{"formula": "aqueous Si-F hydrolysis on post-halogen-etch Si (Si(SiH₃)₃-F cluster) with H₃O⁺ as the acid", "case": "4 additional explicit water molecules, 1 M etchant, associative mechanism", "xc": "ωB97M-V/SMD//B3LYP-D4", "remark": "this method missed its lab check; in ωB97M-V/SMD it lies below a neighboring minimum, so is no barrier from that side; probably too high, as the hydronium must stay beside the bond", "G(TS2) − G(separated reactants) for Si–F bond breaking with H transfer at 25 °C [kJ mol⁻¹]": 63.7}
{"formula": "wet-etch step in which aqueous HF₂⁻ breaks the Si-Ge bond of the SiGe cluster model SiH₂(GeH₃)-GeH₃", "case": "2 additional explicit water molecules, 1 M etchant, associative mechanism", "xc": "PBE0-D3(BJ)/SMD//B3LYP-D4", "remark": "this method missed its lab check; no saddle was found, so a constrained structure stands in for it", "ΔG(isolated reactants → transition state 2) for cleavage of the Si–Ge bond at 25 °C [kJ mol⁻¹]": 88.4}
{"formula": "aqueous Si–O bond cleavage by H2O, assisted by H₃PO₄, in the low-k organosilicate model cluster Si(CH₃)F₂-OSiH₃", "case": "3 additional explicit water molecules, 1 M etchant, associative mechanism", "xc": "ωB97M-V/C-PCM//B3LYP-D4", "remark": "this method missed its lab check; in ωB97M-V/SMD it lies below a neighboring minimum, so is no barrier from that side", "ΔG(separated reactants → TS2) at 25 °C (H transfer) [kJ mol⁻¹]": 62.7}
{"formula": "reaction of the F⁻ anion with Ti(OH)₃–OTi(OH)₃ (model compound for TiO₂) that cleaves the Ti–O linkage in water", "case": "3 extra explicit H2O, [etchant] = 1 M, incoming ligand coordinates to the metal first", "xc": "PBE0-D3(BJ)/SMD//B3LYP-D4", "remark": "this method missed its lab check; includes the metal's uptake of water; the metal may hold too few waters; forms with a further bridge, which can be much lower, were left out", "ΔG(isolated reactants → transition state 2) for cleavage of the Ti–O bond at 25 °C [kJ mol⁻¹]": 49.2, "Gibbs free energy of the product complex relative to the separated reactants at 25 °C [kJ mol⁻¹]": 17.6}
{"formula": "Ge–N hydrolysis step in wet etching of surface-oxidized germanium nitride by pure water (GeF₃-NHGe(OH)₃ cluster)", "case": "associative reaction in pure water with 3 more waters included explicitly", "xc": "r2SCAN-D4/SMD//B3LYP-D4", "remark": "this method missed its lab check; in ωB97M-V/SMD it lies below a neighboring minimum, so is no barrier from that side", "ΔG(separated reactants → TS2) at 25 °C (H transfer) [kJ mol⁻¹]": -36.9}
{"formula": "Si(OH)₃–CH₃ + H₃O⁺(aq) (Si–C acid hydrolysis, low-k OSG cluster model)", "case": "1 further explicit water, etchant at 1 mol/L, dissociative path", "xc": "DLPNO-CCSD(T)/CBS//B3LYP-D4 plus ωB97M-V/SMD solvation", "remark": "this method missed its lab check; in ωB97M-V/SMD it lies below a neighboring minimum, so is no barrier from that side; with so few waters the separated reactants lie too high, so the etchant seems too reactive", "ΔG(separated reactants → TS2) at 25 °C (H transfer) [kJ mol⁻¹]": 135.3}
{"formula": "the aqueous cleavage of the Si-Si bond of Si(SiH3)3-SiH3 (a cluster model of silicon) by OH⁻", "case": "3 further explicit waters, etchant at 1 mol/L, associative path", "xc": "ωB97M-V/SMD//B3LYP-D4", "remark": "this method missed its lab check; no saddle was found, so a constrained structure stands in for it; in ωB97M-V/SMD it lies below a neighboring minimum, so is no barrier from that side", "ΔG(separated reactants → TS2) for Si–Si bond cleavage at 25 °C [kJ mol⁻¹]": 40.7}
{"formula": "aqueous-phase reaction of HF plus H₃PO₄ with the low-k SiCOH model cluster Si(OSiH₃)(CH₃)₂–OSiH₃ that breaks the Si–O bond", "case": "associative route in 1 M pre-associated etchant with 3 extra explicit solvent waters", "xc": "PBE0-D3(BJ)/SMD//B3LYP-D4", "remark": "this method missed its lab check; in ωB97M-V/SMD it lies below a neighboring minimum, so is no barrier from that side", "G(TS2) − G(separated reactants) for Si–O bond breaking with H transfer at 25 °C [kJ mol⁻¹]": 80.0}
{"formula": "wet-etch step in which HF and H₃O⁺ in water jointly break the Si-O bond of the SiGe cluster model SiH₂(GeH₃)-OH", "case": "associative route in 1 M pre-associated etchant with 3 extra explicit solvent waters", "xc": "LC-ωPBE-D3(BJ)/SMD//B3LYP-D4", "remark": "this method missed its lab check; no saddle was found, so a constrained structure stands in for it", "ΔG(isolated reactants → transition state 2) for cleavage of the Si–O bond at 25 °C [kJ mol⁻¹]": 14.9}
{"formula": "hydrolytic cleavage of the silicon–germanium bond of the SiGe model compound SiH₃-GeH₃ facilitated by aqueous H₃PO₄", "case": "3 more waters included explicitly, 1 mol dm⁻³ etchant, proceeds directly with no adduct", "xc": "ωB97M-V/C-PCM//B3LYP-D4", "remark": "this method missed its lab check; in ωB97M-V/SMD it lies below a neighboring minimum, so is no barrier from that side", "Gibbs energy ΔG at 25 °C of transition state 2 (2 hydrogen transfers) referenced to infinitely separated reactants [kJ mol⁻¹]": 111.9}
{"formula": "water-induced Ge–Ge bond scission in the Ge(GeH₃)(OH)₂-GeH₃ cluster model of germanium in aqueous solution", "case": "adduct-free direct route in pure H₂O, 2 explicit waters in addition to the reactants", "xc": "r2SCAN-D4/SMD//B3LYP-D4", "remark": "this method missed its lab check; in ωB97M-V/SMD it lies below a neighboring minimum, so is no barrier from that side", "ΔG(separated reactants → TS2) at 25 °C (H transfer) [kJ mol⁻¹]": 107.0}
{"formula": "acidic Si–O hydrolysis (cluster: SiF₃-OSiH₃, model for: SiO₂, etchant: aq. H₃O⁺)", "case": "6 additional explicit water molecules, 1 M etchant, associative mechanism", "xc": "r2SCAN-D4/SMD//B3LYP-D4", "remark": "this method missed its lab check; in ωB97M-V/SMD it lies below a neighboring minimum, so is no barrier from that side; probably too high, as the hydronium must stay beside the bond", "ΔG(separated reactants → TS2) at 25 °C (H transfer) [kJ mol⁻¹]": 14.7}
{"formula": "oxidation of the Si-Si bond in the silicon cluster model Si(OH)₃-SiH₂OH by H₂O₂ in aqueous solution", "case": "3 additional explicit water molecules, 1 M etchant, stepwise oxidation", "xc": "DLPNO-CCSD(T)/CBS//B3LYP-D4 plus ωB97M-V/SMD solvation", "remark": "this method missed its lab check; in ωB97M-V/SMD it lies below a neighboring minimum, so is no barrier from that side", "ΔG(separated reactants → TS2) at 25 °C (H transfer) [kJ mol⁻¹]": 70.1}
{"formula": "hydrolytic Si–O bond scission by water alone in aqueous SiF₃-OSn(OH)₃ (a molecular model of tin silicate)", "case": "associative reaction in pure water with 3 more waters included explicitly", "xc": "ωB97M-V/C-PCM//B3LYP-D4", "remark": "this method missed its lab check; in ωB97M-V/SMD it lies below a neighboring minimum, so is no barrier from that side; includes the metal's uptake of water; the metal may hold too few waters; forms with a further bridge, which can be much lower, were left out", "ΔG(separated reactants → TS2) at 25 °C (H transfer) [kJ mol⁻¹]": -32.7}
{"formula": "wet-etch cleavage of the Ge–O bond of Ge(GeH₃)₃–OGeH₃ (Ge native-oxide cluster model) by H₃PO₄(aq)", "case": "3 additional explicit water molecules, 1 M etchant, associative mechanism", "xc": "PBE0-D3(BJ)/SMD//B3LYP-D4", "remark": "this method missed its lab check; no saddle was found, so a constrained structure stands in for it", "ΔG(isolated reactants → transition state 2) for cleavage of the Ge–O bond at 25 °C [kJ mol⁻¹]": 27.5}
{"formula": "wet-etch step in which aqueous NH₂O⁻ breaks the Si-Ge bond of the SiGe cluster model Si(GeH₃)₂(OH)-GeH₃", "case": "3 additional explicit water molecules, 1 M etchant, associative mechanism", "xc": "LC-ωPBE-D3(BJ)/SMD//B3LYP-D4", "remark": "this method missed its lab check; the vibrations don't confirm a saddle", "ΔG(isolated reactants → transition state 2) for cleavage of the Si–Ge bond at 25 °C [kJ mol⁻¹]": 16.4}